DFT results

According to DD-r2SCANH, RaCaSeTe (R3m) has a calculated energy gap of 3.04 eV.